Computed values

According to r2SCAN, the (110) surface of Cs2NaFeCl6 double perovskite [Fm-3m] (14.5 Å film) has a maximum site-projected spin moment of 4.065 Bohr magnetons.
According to HSE03, NpN [No. 225] has a maximum site-projected spin moment of 2.856 Bohr magnetons. Experimentally, NpN (Fm-3m) has an ordered moment of 1.4 μB (for Np).
At the HSE06 level, Mn<sub>2</sub>TiSe<sub>4</sub>(010) surface [No. 8] (7.0 Å film) shows a maximum site-projected spin moment of 4.599 Bohr magnetons.
At the r2SCAN level, Gd<sub>2</sub>Si<sub>2</sub>O<sub>7</sub> [No. 12] shows a maximum site-projected spin moment of 6.921 Bohr magnetons.
According to r2SCAN+D4, a neutral As-on-In antisite (site 1 of 2) in InGa2N2As [P3m1] (48-atom cell) has a maximum site-projected spin moment of 0.000 Bohr magnetons.
According to PBEsol, PrCoGe<sub>3</sub>(100) surface [No. 107] (6.4 Å film) has a maximum site-projected spin moment of 2.105 Bohr magnetons.
At the optB88-vdW level, a film, in (100) orientation, of Rb<sub>3</sub>NiO<sub>2</sub> (about 9 Å thick, with K for the outermost Rb) shows a maximum site-projected spin moment of 0.803 Bohr magnetons.
According to r2SCAN, Cr<sub>3</sub>AgO<sub>8</sub> [No. 2] has a maximum site-projected spin moment of 2.405 Bohr magnetons.
At the N12 level, rhombohedral BiFeO<sub>3</sub> [No. 161] shows a maximum site-projected spin moment of 3.506 Bohr magnetons. Experimentally, it has an ordered moment of 3.8 μB (for Fe, approximate).
According to PBEsol, MgMnF<sub>4</sub>(110) surface [No. 15] (9.2 Å film) has a maximum site-projected spin moment of 4.356 Bohr magnetons.
At the r2SCAN+rVV10 level, La2NiPtO6 [C2/m] (remark: not the ground state) shows a maximum site-projected spin moment of 1.631 Bohr magnetons.
At the HSE06+D3(BJ) level, Hf<sub>3</sub>VS<sub>2</sub>Se<sub>6</sub> [No. 8] shows a maximum site-projected spin moment of 1.190 Bohr magnetons.
At the r2SCAN level, CuFeCl<sub>3</sub>Br [No. 1] shows a maximum site-projected spin moment of 3.783 Bohr magnetons.
At the r2SCAN+rVV10 level, the (11-20) surface of LiCrSe2 [R-3m] (14.6 Å film) shows a maximum site-projected spin moment of 3.103 Bohr magnetons.
At the LDA+SOC level, the (10-10) surface of NbMoCo4 [P-3m1] (4.0 Å film) (remark: doubtful) shows a maximum site-projected spin moment of 0.734 Bohr magnetons.
According to mTASK, hexagonal HoH<sub>3</sub>O<sub>3</sub>(0001) surface (3.5 Å film) has a maximum site-projected spin moment of 3.909 Bohr magnetons.